Computed values

Within DFT (r2SCAN), Ni15Al4As [P4/mmm] is found to have a shortest Ni–Al bond length of 2.48 angstrom, a shortest Ni–As bond length of 2.49 angstrom and a NN Ni–Ni separation of 2.49 angstrom.